Computed values

Compound  Space group  Case  Functional  Remark  Result
amorphous In-Ga-Zn oxide (In:Ga:Zn = 2:3:1)  -  O atom (bonded to 3 Ga; 2.92 Å from the defect) at an O vacancy (charge 0; the missing O was bonded to 2 In and 1 Ga; nearest metals Ga at 1.5 Å, In at 2.4 Å, In at 2.5 Å, Zn at 2.9 Å and Ga at 2.9 Å)  r²SCAN  such values missed their lab check; a learned potential made the glass  quadrupole coupling C_Q of ¹⁷O 5.21 MHz; field-gradient asymmetry η 0.20
C diffusion along the (11-22)[1-100] symmetric tilt grain boundary in hcp Ru  -  -  GGA-PBEsol  the same calculation in r2SCAN missed its lab check  energy of the substitutional C above the most stable state of C there 2.35 eV; energy of the interstitial C above the most stable state of C there 0.00 eV
metal–ferroelectric–metal stack (P4mm PbZr₀.₅Ti₀.₅O₃ (001) film, CoAl (001) electrodes with Co termination, short-circuited)  -  17 cation planes thick, ending in (Zr,Ti)O2, ordered alloy, CsCl-type CoAl strained to fit the film, abrupt single-domain model  RPBE on r²SCAN+rVV10 geometries  the same calculation in r2SCAN+rVV10 missed its lab check; sensitive to spin; a band edge is near the Fermi level in r2SCAN+rVV10, so carriers may spill into the film; includes any change in the interface's bonding  change in the electron barrier on polarization switching (pointing away from the electrode minus toward it) 1.18 eV
adsorbed Rh(hfac)(CO) on the Rh(100) slab  -  hfac: hexafluoroacetylacetonate  optB88-vdW//rev-vdW-DF2  the same calculation in rev-vdW-DF2 missed its lab check  formation energy (against Rh(s), CH4(g), H2O(g), HF(g) and H2(g)) 8.69 eV
NbB₂  P6/mmm  hafnium on the niobium site (HfNb)  optB86b-vdW on r²SCAN geometries  not checked against measurements  solution energy (against bulk Hf and bulk Nb) -0.90 eV
4H-SiC  P63mc  Cd on Si's site, 4H polytype, charge -1, spin 1/2, on the hexagonal site of Si, about C1 symmetry, nucleus: Cd with 4 C at 2.13 to 2.22 Å, part of the defect, 2.22 Å from the atom with the most spin  PBEsol on HSE06 geometries  -  net spin on the atom (in its Voronoi cell) 0.080 electrons
amorphous Ga-Zn mixed oxide with a molar Ga-to-Zn ratio of 1:5  -  Ga atom (bonded to 4 O; 2.92 Å from the defect) at interstitial H (charge +1; as a hydroxyl; nearest metals Zn at 2.3 Å, Zn at 2.3 Å, Zn at 2.4 Å, Zn at 2.6 Å and Zn at 2.9 Å)  r²SCAN  such values missed their lab check; a learned potential made the glass  quadrupole coupling C_Q of ⁷¹Ga 15.4 MHz; field-gradient asymmetry η 0.16
amorphous InGaZnO_x (In/Ga/Zn molar ratio 2/1/3)  -  O atom (neighbours Ga at 1.86 Å (which has 4 O), Zn at 2.02 Å (4 O), Zn at 2.04 Å (4 O), In at 2.20 Å (5 O)), non-defective cell, melt-quench realization 2, spectrum broadened by 1 eV, photon energies calibrated using the experimental ZnO peak  LAK with a full core hole on r²SCAN geometries  not checked against measurements; a learned potential made the glass  peak cross-section of the O K-edge absorption (1st of 3 peaks) 1.10 Mb; peak cross-section of the O K-edge absorption (2nd of 3 peaks) 1.17 Mb; peak cross-section of the O K-edge absorption (3rd of 3 peaks) 0.32 Mb
rhombohedral Bi2Te3  R-3m  Ti on Bi's site  r²SCAN+rVV10  -  distance from the Ti atom to its nearest neighbour, Te (charge +1) 2.79 Å; displacement of the Ti atom from the lattice site (charge +1) 0.22 Å; distance from the Ti atom to its nearest neighbour, Te (charge 0) 2.85 Å; displacement of the Ti atom from the lattice site (charge 0) 0.23 Å
zinc-blende SiGe  F-43m  Cr on Si's site, an ordered alloy, charge 0, spin 1, about Td symmetry, nucleus: Si with 4 Ge at 2.40 Å, 5.53 Å from the atom with the most spin, mean of 6 alike  r²SCAN on HSE06 geometries  may be spin-contaminated  net spin on the atom (in its Voronoi cell) 0.000 electrons
O monovacancy near the interface of SnO(001) capped with amorphous Al₂O₃  -  layer: amorphous Al₂O₃, distance from interface 2: 0.8 Å, bonded atoms: 2 Al  TASK  one site in one model; one charge is only metastable; the same calculation in HSE06 missed its lab check  transition level above valence band of SnO (+1/0) -0.50 eV
amorphous silicon oxycarbide with 9% C and without H, containing one interstitial Ni atom  -  for q = +1, averaged over cells with only the lowest-energy site of each counted  r²SCAN  the glass is a bond-switching model  Bader charge of Ni 0.77 e; net spin moment 1 μB
monoclinic HfO₂  -  niobium–scandium complex (NbHf–ScHf), charge +1, spin 1/2, about C1 symmetry, nucleus: O with 3 Hf at 2.03 to 2.16 Å, 2.83 Å from the atom with the most spin  PBEsol on HSE06 geometries  -  isotropic ¹⁷O hyperfine coupling a -3.62 MHz; axial ¹⁷O hyperfine coupling b (A∥ = a + 2b) -9.68 MHz; quadrupole coupling eQVzz/h of ¹⁷O -1.02 MHz; net spin on the atom (in its Voronoi cell) 0.061 electrons
clean (1̄11) facet of m-ZrO₂  -  etch step *ZrBr + HBr(g) → *ZrBr-Br + H (on 1 O), where Br is shared with Zr (HBr splitting its H-Br bond; once the site has reacted with 1 HBr), 1.33 nm^2 surface supercell  ωB97M-V//r²SCAN+rVV10  not checked against measurements  adsorption energy before reaction (negative if bound) -0.58 eV
amorphous InGaZnO_x (In/Ga/Zn molar ratio 2/2/1)  -  In atom (bonded to 6 O; 3.90 Å from the defect) at interstitial H (charge +1; as a hydroxyl; nearest metals In at 2.7 Å, Zn at 2.9 Å, In at 3.0 Å, Zn at 3.0 Å and In at 3.0 Å)  r²SCAN  not checked against measurements; a learned potential made the glass; includes a lasting rearrangement of the glass; without the cell's charged background, about 0.2 eV higher per unit of positive charge; with the core hole its sign may differ  initial-state In 1s binding-energy shift (relative to its element's mean in the defect-free film) -0.32 eV; initial-state In 1s binding-energy shift (relative to the same atom without the defect) 0.06 eV
polar orthorhombic (Pca21) HfO2 with Sc on 12.5% of the cation sites and compensating vacancies on 3.12% of the O sites  -  (001) film at 0% biaxial strain, one quasi-random Hf28Sc4O62 cell, uniform polarization reversal with oxygen crossing the cation planes, through Pbcm  DFT-LDA  the same calculation in r2SCAN+rVV10 missed its lab check; real films switch at far lower fields  intrinsic coercive field from the path's steepest slope (forward) 17.4 MV/cm; intrinsic coercive field from the path's steepest slope (backward) 17.2 MV/cm